According to vdW-DF-cx, Ni3Rh (111) (#221) (8.2 Å film) (remark: doubtful) has a near-Fermi-level density of states (DOS, window half-width ≈ 0.2 eV) of 1.768 states/eV per atom. According to HSE, the (110) surface of Rh4PtAl5 (P4/mmm) (6.2 Å film) has a WF of 4.79 eV. At the r²SCAN level, AuRuTa (110) (#107) (9.3 Å film) shows an average distance from each atom to its closest neighbor of 2.573 Å, an extent of the slab's atomic coordinates along the surface normal of 7.363 Å and a smallest interatomic separation of 2.458 Å. At the SCAN+rVV10 level, a neutral native Hg interstitial in Zn5Hg2Se2Te5 (#1) (28-atom cell, from the pure elements) (remark: doubtful: it includes the strain energy of another functional's geometry) shows a defect formation enthalpy ΔHf of 1.58 eV.